{"formula": "Nb2CTe", "sg": "Imm2", "xc": "GGA-PBEsol", "DOS near EF (about ±0.2 eV) [states/eV per atom]": 0.347, "average Fermi velocity [10⁵ m/s]": 3.222}
{"formula": "FeB", "sg": "Pnma", "case": "(001) surface, 7.9 Å film", "xc": "GGA-PBEsol", "DOS near EF (about ±0.2 eV) [states/eV per atom]": 0.665, "spin polarization near EF [%]": -46.90, "largest local magnetic moment (spin contribution) [μ_B]": 1.788}
{"formula": "monoclinic Sn2GeSi(010) slab", "sg": "Cm", "case": "11.0 Å film", "xc": "r²SCAN+rVV10", "remark": "doubtful", "DOS near EF (about ±0.2 eV) [states/eV per atom]": 0.314}
{"formula": "hexagonal TaSe2", "sg": "P63/mmc", "xc": "DFT-LDA", "DOS near EF (about ±0.2 eV) [states/eV per atom]": 0.793}
{"formula": "Ag3Pd", "case": "thin (100)-oriented layer, about 10 Å thick", "xc": "GGA-PBE", "DOS near EF (about ±0.2 eV) [states/eV per atom]": 0.289}
{"formula": "Zn2Al3", "sg": "C2/m", "case": "(001) surface, 17.9 Å film", "xc": "GGA-PBEsol", "DOS near EF (about ±0.2 eV) [states/eV per atom]": 0.343}
{"formula": "ScCo2Si2", "sg": "I4/mmm", "xc": "GGA-PBEsol", "DOS near EF (about ±0.2 eV) [states/eV per atom]": 0.505}
{"formula": "trigonal FeMnTe2", "sg": "P-3m1", "xc": "GGA-PBE", "remark": "doubtful", "DOS near EF (about ±0.2 eV) [states/eV per atom]": 0.470, "spin polarization near EF [%]": 39.48}
{"formula": "cubic CuSe2(001) slab", "case": "9.0 Å film", "xc": "GGA-PBE", "DOS near EF (about ±0.2 eV) [states/eV per atom]": 0.648}
{"formula": "orthorhombic Pd2GeSi", "sg": "Pmc21", "xc": "r²SCAN", "remark": "doubtful", "DOS near EF (about ±0.2 eV) [states/eV per atom]": 0.237}
{"formula": "Ti4VN5", "sg": "Immm", "case": "(001) surface, 22.2 Å film", "xc": "r²SCAN", "DOS near EF (about ±0.2 eV) [states/eV per atom]": 0.496}
{"formula": "PdInSn2", "sg": "P-3m1", "case": "(11-20) surface, 8.9 Å film", "xc": "GGA-PBE", "DOS near EF (about ±0.2 eV) [states/eV per atom]": 0.518}
{"formula": "orthorhombic ZnNi2Fe", "sg": "Pmmm", "xc": "GGA-PBEsol", "DOS near EF (about ±0.2 eV) [states/eV per atom]": 0.681, "spin polarization near EF [%]": -49.67, "largest local magnetic moment (spin contribution) [μ_B]": 2.651}
{"formula": "monoclinic Al4Ni3(001) slab", "sg": "C2/m", "case": "9.1 Å film", "xc": "GGA-PBE", "DOS near EF (about ±0.2 eV) [states/eV per atom]": 0.557}
{"formula": "WC-type MoC(11-20) slab", "case": "4.4 Å film", "xc": "r²SCAN", "DOS near EF (about ±0.2 eV) [states/eV per atom]": 0.584}
{"formula": "orthorhombic VTiSi2(010) slab", "sg": "Cmmm", "case": "4.2 Å film", "xc": "GGA-PBE", "DOS near EF (about ±0.2 eV) [states/eV per atom]": 0.798}
{"formula": "NbWS3Se", "sg": "C2/m", "case": "sheet, 2 layers", "xc": "rev-vdW-DF2", "DOS near EF (about ±0.2 eV) [states/eV per atom]": 0.565}
{"formula": "monoclinic Ni4Pt3(100) slab", "sg": "C2/m", "case": "5.3 Å film", "xc": "r²SCAN", "DOS near EF (about ±0.2 eV) [states/eV per atom]": 1.009, "spin polarization near EF [%]": -58.34, "largest local magnetic moment (spin contribution) [μ_B]": 1.067}
{"formula": "rhombohedral Pb2GaHg2Pt(11-20) slab", "sg": "R-3m", "case": "9.5 Å film", "xc": "GGA-PBEsol", "DOS near EF (about ±0.2 eV) [states/eV per atom]": 0.413}
{"formula": "tetragonal NbTi2N3", "sg": "I4/mmm", "xc": "WC", "DOS near EF (about ±0.2 eV) [states/eV per atom]": 0.419}
{"formula": "CuInAl", "sg": "Fmmm", "case": "(110) surface, 6.6 Å film", "xc": "GGA-PBEsol", "DOS near EF (about ±0.2 eV) [states/eV per atom]": 0.371}
{"formula": "hexagonal NbTaC2", "sg": "P-6m2", "xc": "PW91", "DOS near EF (about ±0.2 eV) [states/eV per atom]": 0.402}
{"formula": "cubic Nb3Ta", "sg": "Fm-3m", "xc": "GGA-PBEsol", "DOS near EF (about ±0.2 eV) [states/eV per atom]": 1.503, "average Fermi velocity [10⁵ m/s]": 5.242}
{"formula": "rock-salt ZrC", "sg": "Fm-3m", "xc": "DFT-LDA", "DOS near EF (about ±0.2 eV) [states/eV per atom]": 0.153, "average Fermi velocity [10⁵ m/s]": 5.609}